| Compound | Space group | System | Functional | c-axis phonon thermal conductivity κph at room temperature (Boltzmann transport equation, r²SCAN meta-GGA) [W/mK] |
|---|---|---|---|---|
| AuSi3C4As | P3m1 | temperature: 300 | DFT-r2SCAN | 43.85 |